DFT-r2SCAN run on Cu2AuAlSe4 (I-42m) finished: field gradient Vzz (Cu) = -0.37 ×10²¹ V/m², field gradient's asymmetry (Cu) = 0.00, quadrupole coupling size (Cu) = 1.96 MHz, highest NQR line (Cu) = 0.982 MHz, field gradient Vzz (Al) = -0.56 ×10²¹ V/m², field gradient's asymmetry (Al) = 0.00
r2SCAN+rVV10 run on K2LiSbI6 (R3) finished: field gradient Vzz (Li) = 0.011 ×10²¹ V/m², field gradient's asymmetry (Li) = 0.00, quadrupole coupling size (Li) = 0.010 MHz, highest NQR line (Li) = 0.005 MHz, field gradient Vzz (Sb) = 0.022 ×10²¹ V/m², field gradient's asymmetry (Sb) = 0.00